{"compound": "Ta", "space_group": "Im3̄m, No. 229", "system": "off-center F on Ta's site", "method": "r2SCAN + defect scattering theory", "dilute-limit defect resistivity per at.% [μΩ cm per at.%]": 6.90}
{"compound": "gas-phase dissociative electron attachment e⁻ + Ta(NtBu)(OH) → Ta(NtBu)⁻ + OH", "method": "PBE0-D3(BJ)//ωB97X-D3(BJ)", "remark": "not checked against measurements", "thermochemical reaction threshold ΔE(0 K) [eV]": 4.56}
{"compound": "gas-phase dissociative ionization e⁻ + SiH2(SiMe3) → SiH2 + SiMe3⁺ + 2 e⁻", "method": "CCSD(T)//ωB97X-D3(BJ)", "remark": "not checked against measurements", "thermochemical reaction threshold ΔE(0 K) [eV]": 8.79}
{"compound": "wurtzite AlN alloyed with Zn and Si at 12.5% and 12.5% of the cation sites, respectively", "system": "stress-free, one quasi-random Al36Zn6Si6N48 cell", "method": "r2SCAN+rVV10", "effective coordination number of nitrogen": 3.8, "average bond distance of N to its bonded neighbors [Å]": 1.872}
{"compound": "wurtzite ZnO doped with 25% Cd on the cation sites", "system": "(0001) film at +2% biaxial strain, one quasi-random Zn36Cd12O48 cell", "method": "r²SCAN", "remark": "not checked against measurements", "static dielectric constant in the c-plane, strain-clamped": 10.09, "c-axis static dielectric constant, strain-clamped": 11.29}
{"compound": "diamond cubic Si", "system": "pair made of Co at an interstitial site and B at a substitutional site, in its lowest form at each charge", "method": "r²SCAN", "relaxation volume of the defect with charge 0 [Å³]": -14.4, "formation energy sensitivity to equibiaxial tensile strain in the (001) plane for the defect with charge 0, ∂E_form/∂ε [meV/%]": 110, "minimum ∂E_form/∂ε over orientations, uniaxial tension along [110] with lateral relaxation, charge state 0 [meV/%]": 40, "rate of change of the formation energy with uniaxial-stress tensile strain along [110], q = 0, highest value over orientations [meV/%]": 63}
{"compound": "wurtzite ZnO", "space_group": "P63mc", "system": "Cu on Zn's site, charge 0, spin 1/2, about Cs symmetry, nucleus: Zn with 4 O at 1.96 to 1.99 Å, 3.17 Å from the atom with the most spin, mean of 2 alike", "method": "DD-PBE0 on HSE06 geometries", "remark": "its structure isn't quite that of the measured centre; the isotropic part lacks core polarization", "a_iso(⁶⁷Zn) [MHz]": -1.53, "⁶⁷Zn dipolar hyperfine coupling T (A∥ = a_iso + 2T) [MHz]": -0.27}
{"compound": "gas-phase reaction MoH2Cp2 + Si(NH2)4 → MoH2(NHSi(NH2)3)Cp + CpH", "system": "second reactant: a molecular model of an amino group; surface modeled: silicon nitride", "method": "PBE0-D3(BJ)//ωB97X-D3(BJ)", "remark": "not checked against measurements; another of the model's groups binds in the highest saddle, which may lie too low", "enthalpy of activation at 298 K (singlet pathway, from separated reactants) [kJ/mol]": 156.7}